{"compound": "hydroxylated (-111) surface of monoclinic HfO2 with 2.3 terminal and 2.3 bridging OH groups per nm²", "system": "N atom (bonded to 2 C and Hf; accepting an H bond from O; one of 2 alike) of intact adsorbed HfCp(NMe2)3, at a coverage of 0.76/nm²", "method": "HSE06 ΔSCF on r2SCAN+rVV10 geometries", "remark": "not checked against measurements", "core-level N 1s binding-energy shift (relative to N bonded to 2 C and Hf in gaseous HfCp(NMe2)3, a mean over 3 such atoms) [eV]": 0.30}
{"compound": "Si(100)-(2×1), with one Cl on each dimer atom", "system": "N atom (in C4H11N; bonded to 2 H and C, and to Si of the surface; donating 2 H bonds to Cl) of reacted tBuNH2 (bonded to the surface, from which Cl came loose), coverage 0.85 per nm²", "method": "PBEsol ΔSCF on r2SCAN+rVV10 geometries", "remark": "not checked against measurements; other products may be lower", "core-level N 1s binding-energy shift (relative to N bonded to 2 H and C in gaseous tBuNH2) [eV]": 1.28}